Computed values

At the r²SCAN level, TaSbO5 [I4mm, tetragonal] shows a computed direct band gap of 2.504 eV.
At the GW (G₀W₀@PBE) level, wurtzite BeO (uniaxial strain ∥ [0001]: +1.5%) shows a computed direct band gap of 10.18 eV. As measured, unstrained BeO (P63mc) has a band gap of 10.4 eV.
At the GGA-PBEsol level, ReY3O8 [Cmcm, orthorhombic] (remark: doubtful) shows a computed direct band gap of 1.773 eV.
According to HSE06@PBE, NbLiO3 [C2/m, monoclinic] has a computed direct band gap of 5.743 eV. Measurements on NbLiO3 (R3c) find a smallest direct gap of 3.9 eV (single crystal, 298 K, direct transition).